First-principles data

According to r2SCAN, MgSc2In [Pmmm] has a cell parameter a of 3.286 Å, a unit-cell parameter b of 4.282 Å and a unit-cell parameter c of 6.439 Å.
According to r2SCAN, Te substituting for Po in Cs2PoAt6 [Fm-3m] (1 in 4) has a cell parameter a of 12.25 Å, an average distance from the dopant site to its 6 nearest neighbors of 3.063 Å and a volume change per atom of -0.649 %.
According to r2SCAN, the point defect Sb_Sn in lead metastannate [No. 148] (1 of 8 replaced) has a cell parameter a of 5.444 Å, a unit-cell parameter c of 20.03 Å, an average distance from the dopant site to its 6 nearest neighbors of 2.054 Å and a volume change per atom of -1.526 %.
According to r2SCAN, the point defect Ge_P in Au3Na2KP2 [No. 166] (1 of 16 replaced) has a cell parameter a of 5.841 Å, a unit-cell parameter c of 18.92 Å, an average distance from the dopant site to its 3 nearest neighbors of 2.522 Å and a volume change per atom of -0.560 %.
According to r2SCAN, K substituting for Ba in Ba2MgZn3Si4 [P-4m2] (1 in 8) has a cell parameter a of 4.433 Å, a unit-cell parameter c of 10.81 Å, an average distance from the dopant site to its 16 nearest neighbors of 3.422 Å and a volume change per atom of -0.581 %.
According to r2SCAN, Sr9YAg4Zn2 [Cm] (far pair) has a cell parameter a of 15.70 Å, a unit-cell parameter b of 11.91 Å, a unit-cell parameter c of 11.90 Å and a minimum distance between the two yttrium atoms of 5.850 Å.
According to r2SCAN, Ga2S2Te [No. 109] has a cell parameter a of 7.137 Å and a unit-cell parameter c of 10.23 Å.
At the r2SCAN level, C15b SnCu4Mg shows a cell parameter a of 6.990 Å. Experiment gives it a = 7.044 Å (cubic, ordered Cu2Mg (C15) type, X-ray diffraction).
At the r2SCAN level, the point defect Sb_Hg in HgCd5SeTe5 [No. 156] (1 of 4 replaced) shows a cell parameter a of 4.596 Å, a unit-cell parameter c of 22.72 Å, an average distance from the dopant site to its 4 nearest neighbors of 3.055 Å and a volume change per atom of 1.192 %.
According to r2SCAN, the point defect Li_Fe in GaFe2AgTe4 [No. 121] (1 of 8 replaced) has a cell parameter a of 6.186 Å, a unit-cell parameter c of 12.28 Å, an average distance from the dopant site to its 4 nearest neighbors of 2.700 Å and a volume change per atom of 0.313 %.
At the r2SCAN level, Ga4P3As [No. 6] shows a cell parameter a of 6.726 Å, a unit-cell parameter b of 3.881 Å and a unit-cell parameter c of 6.813 Å.
According to r2SCAN, Nb7Mo5 [Cmmm] has a cell parameter a of 6.482 Å, a unit-cell parameter b of 19.43 Å and a unit-cell parameter c of 3.221 Å.